| Formula | Space group | System | Functional | Remark | Electron work function [eV] |
|---|---|---|---|---|---|
| HfIr2In | I4/mmm | (100) surface, 4.3 Å film | r²SCAN+D3(BJ)+SOC | - | 4.3 |
| (100) SrMgAg surface | Pnma, #62 | 7.7 Å film | DFT (LDA) | - | 3.5 |
| (100) BaMnFeP2 surface | I-4m2, #119 | 7.6 Å film | DFT (r2SCAN) | - | 3.2 |
| Zr2TaC2N | P3m1 | (11-20) surface, 4.8 Å film | r²SCAN+SOC | - | 3.4 |
| (110) VMo4Ir5 surface | P4/mmm, #123 | 3.9 Å film | DFT-PBEsol | - | 4.7 |
| (100) La2Ni2Sn surface | P4/mbm, #127 | 11.2 Å film | DFT (r2SCAN) | - | 2.4 |
| SnAsTe3 | - | nanosheet | SCAN+rVV10 | - | 5.0 |
| HfNbTi2C4 | Cm | (010) surface, 4.7 Å film | GAM | - | 3.9 |
| Ba2SrCa | P4mm | (110) surface, 10.1 Å film | r²SCAN+D3(BJ)-ATM+SOC | - | 2.5 |
| (10-11) Nb2W5 surface | R-3m, #166 | 7.6 Å film | DFT (r2SCAN) | - | 4.0 |
| TaPt | - | slab cut parallel to the (110) plane, about 9 Å thick ({11-22} on the underlying hexagonal axes), with Cu for the outermost Pt | SOGGA | - | 4.4 |
| Ca2Ru3O8 | C2/m | (110) surface, 14.9 Å film | DFT-PBEsol | doubtful | 4.4 |
| Fe4Rh5Cu | P4/mmm | (101) surface, 5.8 Å film | hybrid DFT (HSE06) | - | 4.0 |
| TiIr4Al5 | P4/mmm | (110) surface, 4.2 Å film | DFT (r2SCAN) | - | 4.8 |
| TaNbInC | P-6m2 | (11-20) surface, 4.7 Å film | r²SCAN+SOC | - | 3.8 |
| (100) Ni3CuAl2 surface | Cmmm, #65 | 5.2 Å film | DFT (LDA) | - | 4.5 |
| (11-20) Ru5Co3 surface | P3m1, #156 | 4.0 Å film | DFT-PBEsol | - | 4.5 |
| (110) HfZrTi2N4 surface | P4mm, #99 | 11.0 Å film | MS-B86bl | - | 2.1 |
| (100) Rh2In2Sn surface | P4/mbm, #127 | 10.6 Å film | hybrid DFT (HSE06) | - | 4.4 |
| (10-10) Y3AgAl3Ge2 surface | P-62m, #189 | 6.0 Å film | hybrid DFT (HSE06) | - | 3.0 |
| (010) Sc6Ge2PTe3 surface | C2/m, #12 | 11.8 Å film | r²SCAN+D3(BJ)-ATM+SOC | - | 4.0 |
| AgCu3Ni2Sn2 | R-3m | (11-20) surface, 4.3 Å film | DFT-PBEsol | - | 4.5 |
| (010) HfZrW2C4 surface | C2/m, #12 | 7.9 Å film | DFT-PBEsol | - | 3.8 |
| Ti2V3Si4 | P21/c | (100) surface, 12.1 Å film | DFT (r2SCAN) | - | 4.8 |
| (100) CoNi2Si6 surface | C2/m, #12 | 3.8 Å film | DFT (r2SCAN) | - | 4.7 |
| (101) Rh4NiIn5 surface | P4/mmm, #123 | 9.2 Å film | hybrid DFT (HSE06) | - | 3.8 |
| PtSe4 | P21/c, #14 | nanosheet, 2 layers | rVV10 | - | 5.1 |
| (110) ordered YTe0.5Se0.5 surface | P4mm, #99 | 5.8 Å film | DFT (r2SCAN) | doubtful | 3.1 |
| Pt3Ni | - | slab cut parallel to the (100) plane, about 8 Å thick, with Co for the outermost Ni | hybrid DFT (HSE06) | doubtful | 5.2 |
| (110) Sc5MnCu4 surface | P4/mmm, #123 | 9.0 Å film | r²SCAN+rVV10 | - | 3.5 |
| WPd3 | Pmmn | (100) surface, 4.5 Å film | r²SCAN+SOC | - | 5.1 |
| (001) LaRh4Ge2 surface | P42/mnm, #136 | 9.7 Å film | r²SCAN+SOC | - | 4.1 |